Relaxed structures from a DFT study of these cases:
- an N vacancy with added H near the interface of Si3N4 on the polar faces of GaN
- an N vacancy near the interface of Si3N4 on the polar faces of GaN

They can include metastable forms and reference structures, such as a clean host or a free molecule. Learned potentials proposed many of the starting structures, and made any amorphous part.

A periodic cell (Ga75H22N145Si50, charge +4), relaxed in r2SCAN:
292
Lattice="11.4786 0 0 -0.4415 11.4701 0 -0.2932 -0.2245 23.9293" pbc="T T T"
H 7.253 10.277 0.034
N 10.194 1.217 0.467
N 0.054 6.594 0.556
N 9.21 4.389 0.7
N 1.717 0.418 0.823
N 7.019 1.949 0.786
N 3.873 2.701 0.845
N 0.794 3.549 0.847
N 6.158 4.967 0.788
N 3.077 5.763 0.833
N 2.188 8.841 0.845
N 10.567 9.619 0.79
N 4.337 11.063 0.803
N 8.328 7.341 0.931
N 5.287 8.063 0.904
N 7.445 10.386 1.018
Ga 8.755 2.481 1.284
Ga 9.26 10.953 1.339
Ga 0.439 1.655 1.388
Ga 5.723 3.15 1.436
Ga 4.762 6.252 1.433
Ga 1.814 7.013 1.386
Ga 10.153 7.833 1.37
Ga 0.867 10.175 1.401
Ga 6.567 0.264 1.477
Ga 3.394 0.887 1.471
Ga 2.618 4.079 1.478
Ga 10.975 4.843 1.452
Ga 7.872 5.552 1.486
Ga 3.938 9.315 1.519
Ga 7.019 8.599 1.578
N 0.377 1.738 3.347
N 8.811 2.504 3.281
N 10.123 7.843 3.319
N 9.237 10.936 3.306
N 6.551 0.197 3.416
N 3.489 0.947 3.411
N 5.672 3.258 3.38
N 2.587 4.003 3.412
N 10.984 4.825 3.356
N 7.891 5.547 3.395
N 4.824 6.314 3.392
N 1.708 7.084 3.357
N 3.923 9.361 3.428
N 0.832 10.124 3.367
N 7.017 8.609 3.475
Ga 1.699 0.449 4
Ga 10.11 1.237 3.997
Ga 7.028 1.997 3.977
Ga 3.915 2.735 4.034
Ga 0.822 3.507 4.01
Ga 9.225 4.266 3.998
Ga 6.114 5.031 4.028
Ga 3.036 5.805 4
Ga -0.037 6.599 4.026
Ga 8.367 7.334 4.027
Ga 2.133 8.859 4.028
Ga 10.549 9.646 3.98
Ga 7.473 10.424 4.014
Ga 5.242 8.08 4.066
Ga 4.357 11.157 4.061
N 7.013 2.003 5.942
N 9.221 4.286 5.945
N 10.539 9.656 5.939
N 1.695 0.47 5.97
N 10.104 1.239 5.958
N 3.906 2.757 5.983
N 0.816 3.522 5.964
N 6.119 5.047 5.971
N 3.025 5.816 5.96
N -0.06 6.589 5.973
N 8.35 7.353 5.967
N 5.231 8.105 6
N 2.133 8.882 5.978
N 7.463 10.424 5.965
N 4.345 11.172 6.006
Ga 6.565 0.223 6.58
Ga 3.45 0.984 6.616
Ga 0.388 1.746 6.622
Ga 8.772 2.505 6.581
Ga 5.674 3.26 6.588
Ga 2.58 4.035 6.6
Ga 10.984 4.797 6.595
Ga 7.889 5.563 6.562
Ga 4.786 6.312 6.597
Ga 1.714 7.094 6.595
Ga 10.109 7.888 6.593
Ga 7.01 8.634 6.564
Ga 3.897 9.382 6.599
Ga 0.817 10.165 6.611
Ga 9.229 10.928 6.592
N 6.546 0.222 8.548
N 8.76 2.519 8.539
N 5.655 3.27 8.548
N 7.876 5.587 8.51
N 1.708 7.106 8.548
N 6.993 8.647 8.521
N 3.443 1.002 8.586
N 0.394 1.755 8.607
N 2.571 4.045 8.568
N 10.984 4.806 8.56
N 4.778 6.317 8.555
N 10.104 7.925 8.553
N 3.885 9.381 8.553
N 0.821 10.178 8.595
N 9.228 10.941 8.558
Ga 6.989 2.013 9.15
Ga 9.194 4.317 9.122
Ga 6.12 5.049 9.138
Ga -0.067 6.617 9.124
Ga 8.332 7.375 9.095
Ga 5.225 8.109 9.106
Ga 7.455 10.43 9.12
Ga 4.317 11.172 9.126
Ga 10.091 1.26 9.18
Ga 3.889 2.788 9.21
Ga 0.832 3.539 9.241
Ga 3.006 5.819 9.19
Ga 2.124 8.88 9.194
Ga 10.547 9.702 9.244
Ga 1.705 0.474 9.269
N 8.325 7.413 11.042
N 10.073 1.289 11.134
N 6.971 2.006 11.122
N 9.162 4.362 11.067
N 6.117 5.044 11.104
N -0.096 6.657 11.062
N 5.231 8.097 11.082
N 7.451 10.435 11.095
N 4.276 11.136 11.084
N 3.875 2.815 11.201
N 2.994 5.83 11.159
N 2.128 8.855 11.179
N 1.728 0.47 11.301
N 0.819 3.568 11.262
N 10.558 9.768 11.294
Ga 6.494 0.2 11.604
Ga 10.926 4.882 11.629
Ga 6.989 8.648 11.569
Ga 8.747 2.575 11.685
Ga 5.667 3.277 11.744
Ga 7.846 5.659 11.681
Ga 4.779 6.304 11.677
Ga 10.075 7.941 11.699
Ga 3.907 9.34 11.677
Ga 3.515 1.012 11.783
Ga 1.644 7.063 11.759
Ga 9.155 11.035 11.801
Ga 0.348 1.757 11.866
Ga 2.575 4.101 11.96
Ga 0.908 10.141 11.957
H 4.1 1.188 13.435
H 0.219 1.588 13.418
N 6.251 -0.057 13.459
N 8.792 2.909 13.567
N 10.686 5.192 13.575
N 7.997 5.867 13.636
N 5.002 6.223 13.609
N 9.956 7.876 13.622
N 6.966 8.611 13.637
N 1.344 7.083 13.721
N 5.587 3.22 13.815
N 4.001 8.75 13.761
N 8.99 -0.124 13.852
N 2.915 4.383 13.893
H -0.111 4.541 13.982
N 1.559 9.788 13.961
H 6.555 3.454 14.062
Si 9.014 4.566 14.056
H 4.118 9.701 14.142
Si -0.3 6.828 14.205
Si 8.383 7.481 14.161
Si 5.42 7.743 14.196
Si 7.01 10.447 14.168
Si 4.566 4.704 14.32
Si 5.587 1.29 14.388
H 0.475 2.75 14.422
Si 2.332 8.311 14.362
H 9.331 10.931 14.404
Si 8.72 1.581 14.68
N 0.542 3.407 15.214
Si 0.932 10.518 15.298
N 7.148 1.478 15.4
Si 2.169 3.947 15.381
N 1.662 0.707 15.581
N 10.705 10.668 15.649
N 9.101 4.304 15.719
N 4.803 0.544 15.828
N 10.072 1.759 15.82
N 3.372 2.828 15.926
N 5.575 7.741 15.938
N 8.353 7.889 15.864
N 6.745 10.266 15.855
N 10.994 6.787 15.964
Si 10.496 3.389 16.101
N 4.718 5.036 16.066
H 2.204 6.749 16.071
Si -0.036 0.824 16.236
N 2.748 7.639 16.172
Si 3.192 1.189 16.271
H 8.986 5.096 16.335
Si 6.501 0.287 16.485
Si 6.931 8.681 16.492
Si 4.42 6.687 16.591
N 1.842 5.18 16.722
Si 9.71 7.631 16.862
N 1.192 9.697 16.904
Si 4.472 3.549 17.029
Si 0.244 5.654 17.081
H 6.548 2.576 17.222
Si -0.438 10.214 17.276
N 10.906 4.157 17.559
N 5.667 2.537 17.734
Si 1.736 8.346 17.704
H 6.802 6.101 17.848
N 2.799 1.16 17.939
N 10.201 8.943 17.927
N -0.1 0.338 17.981
N 9.385 6.451 18.054
N 7.062 0.359 18.156
N 3.993 6.458 18.237
N 7.087 8.91 18.159
H 2.349 0.315 18.253
N 3.412 3.81 18.335
Si 2.713 5.279 18.274
N 0.627 6.928 18.384
Si 7.931 5.992 18.8
Si 7.446 10.493 18.877
H 8.666 2.057 18.955
Si 2.659 2.466 19.012
Si 9.973 3.866 19.006
Si 5.917 1.345 19.121
N 9.649 2.195 19.174
N 8.312 4.417 19.313
Si 10.557 6.581 19.31
Si 10.444 0.707 19.448
N 2.114 8.651 19.407
N 9.049 10.711 19.517
Si 6.657 8.264 19.72
Si 10.128 9.319 19.661
Si 4.782 6.372 19.774
N 5.041 -0.063 19.879
N 1.212 2.856 19.933
N 10.915 5.022 19.922
N 2.227 5.575 19.966
Si 1.568 7.166 20.131
N 3.824 2.234 20.21
N 5.518 4.881 20.17
N 7.545 6.908 20.217
N 5.033 7.999 20.21
N 9.953 7.776 20.324
N 6.727 9.881 20.319
N 6.411 2.465 20.381
N 2.198 0.268 20.509
Si 7.167 3.986 20.495
Si 0.941 4.461 20.578
N 0.037 9.846 20.581
Si 1.778 10.02 20.569
Si 3.839 0.654 20.842
Si 4.902 3.346 20.775
Si 4.886 9.837 20.795
Si 1.153 1.5 21.117
H -0.315 10.67 21.102
N 11.028 0.854 21.191
Si 8.752 7.363 21.5
H 0.312 8.226 21.64
N 3.232 9.887 21.609
N 0.761 7.303 21.659
Si 7.329 10.137 21.953
N 8.392 0.307 22.183
N 7.398 4.28 22.194
N 0.73 4.758 22.267
N 9.573 5.992 22.344
N 8.251 8.756 22.283
N 4.544 3.641 22.414
N 5.59 10.153 22.402
N 4.139 0.906 22.5
N 1.722 2.272 22.542
N 10.148 2.999 22.516
H 7.608 0.822 22.608
Si 9.839 1.228 22.562
H 5.545 6.093 22.563
Si -0.164 6.167 22.716
Si 8.998 4.354 22.874
Si 5.817 4.701 22.992
Si 4.119 10.811 23.009
Si 3.471 2.381 23.064
Si 0.407 3.297 23.072
H 10.208 9.391 23.699
H 5.029 7.89 23.814
H 1.959 8.616 23.755
H 7.967 7.253 23.851

A periodic cell (Ga75H22N145Si50, charge +4), relaxed in r2SCAN:
292
Lattice="11.4786 0 0 -0.4415 11.4701 0 -0.2932 -0.2245 23.9293" pbc="T T T"
H 7.254 10.273 0.036
N 10.193 1.216 0.467
N 0.055 6.596 0.548
N 9.208 4.39 0.698
N 1.716 0.418 0.826
N 7.018 1.949 0.787
N 3.872 2.7 0.845
N 0.792 3.548 0.845
N 6.154 4.966 0.785
N 3.077 5.762 0.834
N 2.189 8.841 0.844
N 10.566 9.619 0.791
N 4.335 11.063 0.803
N 8.327 7.34 0.931
N 5.287 8.062 0.906
N 7.444 10.385 1.02
Ga 8.756 2.481 1.281
Ga 9.26 10.952 1.34
Ga 0.437 1.655 1.386
Ga 5.721 3.149 1.435
Ga 10.975 4.846 1.447
Ga 4.761 6.252 1.433
Ga 1.812 7.013 1.382
Ga 10.154 7.831 1.366
Ga 0.867 10.174 1.401
Ga 6.566 0.263 1.476
Ga 3.393 0.886 1.472
Ga 2.616 4.078 1.477
Ga 7.87 5.551 1.483
Ga 3.938 9.314 1.519
Ga 7.019 8.598 1.579
N 0.377 1.737 3.347
N 8.812 2.503 3.28
N 10.123 7.841 3.317
N 9.238 10.934 3.308
N 6.551 0.196 3.417
N 3.489 0.946 3.412
N 5.672 3.257 3.38
N 2.587 4.002 3.412
N 10.985 4.826 3.353
N 7.891 5.546 3.393
N 4.824 6.313 3.393
N 1.708 7.083 3.355
N 3.924 9.36 3.429
N 0.833 10.123 3.368
N 7.018 8.607 3.477
Ga 1.699 0.447 4
Ga 10.11 1.236 3.996
Ga 7.029 1.997 3.974
Ga 3.915 2.733 4.032
Ga 0.822 3.506 4.008
Ga 9.226 4.266 3.994
Ga 6.115 5.03 4.027
Ga 3.036 5.804 3.998
Ga -0.036 6.598 4.024
Ga 8.369 7.333 4.026
Ga 2.134 8.858 4.027
Ga 10.55 9.644 3.98
Ga 7.474 10.423 4.014
Ga 5.243 8.079 4.066
Ga 4.357 11.156 4.062
N 7.016 2.002 5.941
N 9.224 4.285 5.943
N 10.542 9.654 5.941
N 1.696 0.468 5.97
N 10.106 1.238 5.958
N 3.907 2.755 5.983
N 0.816 3.52 5.964
N 6.121 5.046 5.971
N 3.026 5.815 5.96
N -0.058 6.588 5.972
N 8.354 7.352 5.968
N 5.233 8.104 6.002
N 2.135 8.881 5.977
N 7.466 10.423 5.967
N 4.346 11.171 6.008
Ga 6.566 0.222 6.578
Ga 3.45 0.982 6.616
Ga 0.389 1.744 6.624
Ga 8.775 2.504 6.58
Ga 5.675 3.258 6.584
Ga 2.581 4.034 6.598
Ga 10.986 4.797 6.595
Ga 7.893 5.561 6.559
Ga 4.787 6.31 6.596
Ga 1.716 7.094 6.594
Ga 10.114 7.887 6.594
Ga 7.012 8.632 6.564
Ga 3.897 9.38 6.6
Ga 0.82 10.163 6.614
Ga 9.233 10.926 6.592
N 6.548 0.221 8.548
N 8.764 2.518 8.539
N 5.657 3.266 8.544
N 7.882 5.585 8.507
N 1.711 7.107 8.547
N 6.997 8.644 8.525
N 3.442 1 8.587
N 0.396 1.751 8.61
N 2.571 4.043 8.566
N 10.988 4.807 8.562
N 4.779 6.314 8.558
N 10.111 7.923 8.557
N 3.886 9.378 8.555
N 0.826 10.175 8.599
N 9.233 10.939 8.559
Ga 6.992 2.013 9.146
Ga 9.199 4.316 9.124
Ga 6.126 5.045 9.128
Ga -0.058 6.616 9.133
Ga 8.34 7.371 9.091
Ga 5.226 8.108 9.104
Ga 7.46 10.431 9.114
Ga 4.317 11.17 9.123
Ga 10.094 1.258 9.184
Ga 3.89 2.787 9.205
Ga 0.833 3.536 9.241
Ga 3.002 5.818 9.188
Ga 2.127 8.877 9.205
Ga 10.554 9.702 9.25
Ga 1.707 0.469 9.277
N 8.337 7.409 11.042
N 10.072 1.287 11.139
N 6.975 2.006 11.118
N 9.167 4.363 11.071
N 6.128 5.036 11.093
N -0.079 6.657 11.071
N 5.235 8.095 11.09
N 7.456 10.438 11.092
N 4.276 11.134 11.081
N 3.876 2.813 11.196
N 2.99 5.826 11.155
N 2.136 8.851 11.191
N 1.729 0.462 11.312
N 0.817 3.562 11.26
N 10.569 9.769 11.302
Ga 7.002 8.65 11.542
Ga 6.495 0.202 11.593
Ga 10.933 4.883 11.634
Ga 4.777 6.286 11.643
Ga 8.749 2.577 11.69
Ga 5.668 3.273 11.737
Ga 7.851 5.657 11.68
Ga 10.091 7.94 11.696
Ga 3.908 9.342 11.684
Ga 3.515 1.011 11.781
Ga 1.658 7.067 11.799
Ga 9.161 11.031 11.803
Ga 0.349 1.753 11.872
Ga 2.57 4.096 11.955
Ga 0.924 10.13 11.995
N 6.235 -0.053 13.444
H 4.091 1.194 13.431
H 0.208 1.593 13.421
N 8.775 2.916 13.572
N 10.684 5.198 13.578
N 7.997 5.881 13.647
N 5.013 6.195 13.575
N 9.978 7.883 13.618
N 6.974 8.608 13.622
N 5.579 3.215 13.813
N 1.365 7.079 13.755
N 4.025 8.732 13.806
N 8.972 -0.129 13.867
N 2.9 4.378 13.879
H -0.117 4.543 13.988
N 1.584 9.762 13.994
H 6.547 3.45 14.059
Si 9.017 4.573 14.062
Si 8.409 7.495 14.142
Si 5.436 7.723 14.094
Si -0.279 6.831 14.216
H 4.145 9.685 14.179
Si 6.986 10.454 14.156
Si 4.543 4.691 14.308
Si 5.57 1.292 14.378
H 0.476 2.761 14.423
H 9.318 10.928 14.418
Si 2.35 8.281 14.483
Si 8.709 1.587 14.688
N 0.537 3.421 15.212
Si 0.928 10.518 15.303
N 7.134 1.463 15.396
Si 2.16 3.972 15.387
N 1.644 0.717 15.564
N 10.692 10.674 15.642
N 9.094 4.313 15.726
N 4.779 0.551 15.813
N 10.065 1.772 15.815
N 6.645 10.239 15.834
N 3.361 2.837 15.918
H 6.279 6.657 15.894
N 5.705 7.515 15.916
N 8.36 7.904 15.855
N 4.679 5.058 16.049
N 10.987 6.792 15.965
Si 10.497 3.402 16.105
Si -0.048 0.828 16.226
N 2.857 7.823 16.227
Si 3.169 1.199 16.256
H 9.014 5.113 16.339
Si 6.455 0.3 16.489
Si 6.978 8.718 16.503
Si 4.196 6.704 16.57
N 1.863 5.186 16.722
Si 9.721 7.632 16.866
N 1.168 9.715 16.908
Si 4.458 3.558 17.02
Si 0.283 5.683 17.073
H 6.559 2.602 17.248
Si -0.448 10.217 17.272
N 10.915 4.178 17.554
Si 1.826 8.365 17.633
N 5.658 2.541 17.72
N 2.786 1.157 17.926
H 6.79 6.091 17.871
N 10.174 8.954 17.918
N -0.111 0.347 17.972
N 9.372 6.457 18.053
H 2.331 0.312 18.232
N 7.028 0.352 18.151
N 3.962 6.453 18.242
N 7.075 8.916 18.161
N 3.414 3.807 18.339
Si 2.691 5.266 18.276
N 0.622 6.934 18.388
Si 7.931 5.994 18.81
Si 7.429 10.507 18.886
Si 2.664 2.457 19.007
Si 9.977 3.876 18.994
Si 5.881 1.354 19.125
H 8.644 2.096 19.215
N 9.652 2.206 19.166
N 8.314 4.423 19.32
Si 10.559 6.581 19.304
Si 10.44 0.711 19.436
N 2.135 8.658 19.378
N 9.036 10.72 19.513
Si 6.649 8.259 19.727
Si 10.117 9.32 19.651
Si 4.751 6.367 19.768
N 5.037 -0.081 19.881
N 1.23 2.856 19.942
N 10.911 5.023 19.925
N 2.224 5.576 19.967
Si 1.558 7.175 20.087
N 3.868 2.204 20.169
N 5.51 4.883 20.167
N 7.541 6.909 20.222
N 5.026 7.992 20.206
N 9.945 7.779 20.316
N 6.723 9.874 20.322
N 6.424 2.47 20.375
N 2.194 0.267 20.501
Si 7.161 4 20.496
N 0.035 9.85 20.55
Si 1.777 10.013 20.538
Si 0.941 4.465 20.577
Si 3.836 0.634 20.843
Si 4.905 3.342 20.769
Si 4.876 9.826 20.795
Si 1.15 1.495 21.115
H -0.314 10.669 21.081
N 11.024 0.85 21.189
Si 8.753 7.366 21.499
N 0.758 7.304 21.632
H 0.306 8.224 21.62
N 3.224 9.889 21.604
Si 7.323 10.135 21.956
N 8.387 0.307 22.182
N 7.391 4.288 22.196
N 0.731 4.758 22.267
N 9.572 5.995 22.342
N 8.25 8.757 22.286
N 4.536 3.635 22.406
N 5.583 10.145 22.403
N 4.133 0.904 22.498
N 1.719 2.267 22.542
N 10.144 2.999 22.516
H 7.604 0.823 22.607
Si 9.837 1.226 22.56
H 5.527 6.091 22.562
Si -0.16 6.172 22.702
Si 8.996 4.358 22.872
Si 5.808 4.701 22.989
Si 4.112 10.807 23.008
Si 3.465 2.376 23.065
Si 0.405 3.297 23.069
H 10.208 9.392 23.699
H 5.03 7.89 23.816
H 1.959 8.618 23.753
H 7.965 7.254 23.851

A periodic cell (Ga75H22N145Si50, charge +4), relaxed in r2SCAN:
292
Lattice="11.4786 0 0 -0.4415 11.4701 0 -0.2932 -0.2245 23.9293" pbc="T T T"
H 7.268 10.268 0.037
N 10.199 1.215 0.467
N 0.055 6.599 0.542
N 9.213 4.388 0.696
N 1.72 0.419 0.818
N 7.021 1.947 0.783
N 3.874 2.703 0.844
N 0.795 3.552 0.847
N 6.162 4.967 0.79
N 3.079 5.763 0.828
N 2.191 8.842 0.843
N 10.57 9.62 0.792
N 4.34 11.063 0.808
N 8.331 7.34 0.934
N 5.291 8.062 0.904
N 7.45 10.384 1.021
Ga 8.758 2.479 1.287
Ga 9.265 10.952 1.348
Ga 0.443 1.656 1.39
Ga 5.726 3.148 1.438
Ga 4.763 6.251 1.437
Ga 1.815 7.013 1.383
Ga 10.156 7.834 1.372
Ga 0.871 10.177 1.405
Ga 6.576 0.263 1.485
Ga 3.394 0.891 1.476
Ga 2.62 4.082 1.482
Ga 10.977 4.845 1.451
Ga 7.877 5.551 1.49
Ga 3.94 9.311 1.523
Ga 7.022 8.597 1.583
N 0.38 1.737 3.347
N 8.814 2.502 3.281
N 10.126 7.841 3.32
N 9.24 10.934 3.311
N 6.554 0.195 3.419
N 3.491 0.946 3.412
N 5.675 3.255 3.381
N 2.59 4.003 3.413
N 10.986 4.825 3.354
N 7.894 5.545 3.396
N 4.825 6.312 3.392
N 1.709 7.082 3.353
N 3.926 9.359 3.429
N 0.835 10.124 3.368
N 7.02 8.607 3.478
Ga 1.701 0.447 4.008
Ga 10.113 1.236 4.002
Ga 7.031 1.996 3.983
Ga 3.917 2.733 4.039
Ga 0.825 3.506 4.013
Ga 9.228 4.265 4.001
Ga 6.116 5.029 4.032
Ga 3.037 5.804 4.004
Ga -0.034 6.598 4.03
Ga 8.37 7.332 4.032
Ga 2.135 8.857 4.032
Ga 10.553 9.644 3.986
Ga 7.476 10.422 4.022
Ga 5.244 8.078 4.071
Ga 4.358 11.156 4.067
N 7.015 2 5.945
N 9.224 4.283 5.947
N 10.542 9.653 5.943
N 1.698 0.467 5.974
N 10.107 1.236 5.961
N 3.907 2.754 5.986
N 0.818 3.519 5.966
N 6.121 5.044 5.972
N 3.026 5.813 5.962
N -0.058 6.587 5.974
N 8.353 7.351 5.969
N 5.233 8.103 6.002
N 2.135 8.879 5.979
N 7.465 10.422 5.97
N 4.346 11.17 6.009
Ga 6.566 0.22 6.588
Ga 3.452 0.981 6.626
Ga 0.391 1.743 6.63
Ga 8.775 2.502 6.587
Ga 5.675 3.257 6.592
Ga 2.582 4.033 6.607
Ga 10.987 4.795 6.6
Ga 7.891 5.56 6.566
Ga 4.787 6.309 6.602
Ga 1.716 7.092 6.602
Ga 10.113 7.885 6.6
Ga 7.011 8.63 6.57
Ga 3.897 9.379 6.606
Ga 0.82 10.161 6.621
Ga 9.233 10.924 6.599
N 8.761 2.515 8.542
N 5.656 3.265 8.55
N 7.878 5.583 8.511
N 6.994 8.643 8.524
N 6.545 0.217 8.553
N 3.443 0.997 8.594
N 0.397 1.75 8.613
N 2.572 4.041 8.572
N 10.987 4.803 8.563
N 4.777 6.313 8.557
N 1.71 7.103 8.552
N 10.107 7.921 8.558
N 3.884 9.376 8.555
N 0.824 10.173 8.602
N 9.231 10.936 8.563
Ga 9.197 4.313 9.126
Ga 6.12 5.045 9.14
Ga -0.063 6.614 9.135
Ga 8.335 7.371 9.099
Ga 5.224 8.106 9.114
Ga 7.457 10.426 9.126
Ga 4.316 11.163 9.138
Ga 10.094 1.255 9.187
Ga 6.989 2.009 9.155
Ga 3.889 2.784 9.217
Ga 0.833 3.535 9.249
Ga 3.005 5.816 9.199
Ga 2.126 8.875 9.21
Ga 1.706 0.467 9.283
Ga 10.551 9.697 9.257
N 8.328 7.41 11.044
N 10.074 1.284 11.138
N 6.97 2.002 11.124
N 9.165 4.358 11.069
N 6.118 5.037 11.101
N -0.091 6.653 11.07
N 5.23 8.093 11.084
N 7.452 10.431 11.099
N 4.274 11.123 11.094
N 3.875 2.809 11.207
N 2.992 5.825 11.164
N 2.13 8.848 11.188
N 1.728 0.459 11.317
N 0.818 3.562 11.267
N 10.563 9.763 11.306
Ga 6.493 0.195 11.607
Ga 10.928 4.879 11.636
Ga 6.988 8.643 11.569
Ga 8.748 2.571 11.686
Ga 7.846 5.654 11.678
Ga 4.779 6.298 11.676
Ga 10.078 7.935 11.707
Ga 3.905 9.326 11.713
Ga 3.516 1.004 11.788
Ga 5.667 3.274 11.75
Ga 1.648 7.062 11.788
Ga 9.158 11.029 11.806
Ga 0.349 1.751 11.876
Ga 2.573 4.098 11.97
Ga 0.918 10.123 11.991
H 4.103 1.189 13.444
H 0.209 1.591 13.428
N 6.252 -0.053 13.461
N 8.789 2.907 13.566
N 10.683 5.188 13.583
N 7.995 5.862 13.628
N 5.009 6.211 13.599
N 9.957 7.867 13.63
N 6.968 8.608 13.631
N 1.346 7.069 13.739
N 5.583 3.218 13.824
N 4.001 8.727 13.763
N 8.988 -0.124 13.854
N 2.907 4.378 13.897
H -0.113 4.537 13.987
N 1.569 9.75 13.994
H 6.551 3.457 14.069
Si 9.011 4.564 14.053
Si -0.291 6.824 14.214
Si 8.379 7.475 14.152
Si 5.423 7.729 14.197
H 4.109 9.667 14.171
Si 7.009 10.442 14.161
Si 4.555 4.711 14.326
Si 5.582 1.296 14.384
H 0.483 2.766 14.434
H 9.331 10.933 14.407
Si 2.345 8.262 14.454
Si 8.721 1.582 14.68
N 0.545 3.415 15.232
Si 0.932 10.518 15.299
N 7.149 1.478 15.401
Si 2.171 3.973 15.401
N 1.666 0.709 15.586
N 10.698 10.687 15.631
N 9.091 4.307 15.719
N 4.805 0.552 15.835
N 10.069 1.773 15.823
N 6.739 10.257 15.848
N 3.37 2.834 15.934
N 5.573 7.711 15.932
N 8.335 7.878 15.854
N 10.992 6.795 15.98
Si 10.494 3.405 16.104
N 4.676 5.061 16.065
Si -0.034 0.836 16.224
N 2.817 7.757 16.196
Si 3.193 1.196 16.276
H 8.975 5.103 16.328
Si 6.499 0.276 16.467
Si 6.907 8.665 16.477
Si 4.302 6.74 16.556
N 1.842 5.166 16.762
Si 9.686 7.623 16.847
N 1.151 9.704 16.919
Si 4.479 3.567 17.017
Si 0.265 5.675 17.084
H 6.536 2.544 17.151
Si -0.47 10.216 17.255
Si 1.789 8.295 17.511
N 10.89 4.185 17.562
N 5.686 2.558 17.719
H 6.757 6.103 17.851
N 10.145 8.951 17.892
N -0.114 0.339 17.971
N 2.795 1.159 17.95
N 7.072 0.367 18.142
N 9.346 6.46 18.055
N 7.079 8.925 18.147
H 2.29 0.334 18.233
N 3.974 6.465 18.244
Si 2.723 5.256 18.267
N 3.449 3.803 18.351
N 0.598 6.988 18.426
Si 7.894 5.991 18.791
H 8.682 2.049 18.863
Si 7.452 10.503 18.859
Si 2.649 2.476 19.007
Si 9.952 3.876 18.995
Si 5.944 1.369 19.09
N 9.637 2.201 19.179
N 8.288 4.42 19.305
Si 10.508 6.583 19.31
Si 10.443 0.715 19.437
N 2.287 8.604 19.361
H 3.315 8.51 19.465
N 9.048 10.715 19.516
Si 10.106 9.309 19.608
Si 4.851 6.372 19.723
Si 6.647 8.288 19.697
N 5.044 -0.022 19.87
N 1.176 2.845 19.915
N 10.875 5.03 19.929
N 2.182 5.532 19.939
Si 1.517 7.098 20.071
N 5.524 4.881 20.172
N 7.503 6.917 20.213
N 5.009 8.025 20.153
N 3.766 2.268 20.255
N 9.913 7.792 20.321
N 6.729 9.901 20.313
N 6.386 2.466 20.376
N 0.084 9.818 20.444
N 2.201 0.275 20.531
Si 7.16 3.977 20.495
Si 0.903 4.447 20.563
Si 1.796 10.05 20.569
Si 3.841 0.687 20.844
Si 4.883 3.359 20.773
Si 4.928 9.918 20.797
H -0.275 10.643 20.979
Si 1.145 1.508 21.116
N 11.034 0.825 21.186
Si 8.724 7.367 21.502
N 0.744 7.3 21.61
H 0.298 8.219 21.592
N 3.255 9.887 21.575
Si 7.342 10.151 21.954
N 8.398 0.314 22.184
N 7.398 4.268 22.192
N 0.715 4.76 22.256
N 9.557 5.999 22.338
N 8.231 8.758 22.29
N 4.547 3.649 22.418
N 5.602 10.188 22.403
N 4.139 0.911 22.504
N 1.718 2.28 22.538
N 10.153 2.993 22.51
H 7.619 0.825 22.625
Si 9.848 1.223 22.564
H 5.563 6.094 22.563
Si -0.176 6.17 22.702
Si 8.998 4.35 22.871
Si 5.823 4.7 22.997
Si 4.131 10.829 23.022
Si 3.468 2.391 23.064
Si 0.407 3.302 23.073
H 10.212 9.394 23.702
H 5.031 7.882 23.815
H 1.962 8.617 23.753
H 7.968 7.251 23.856
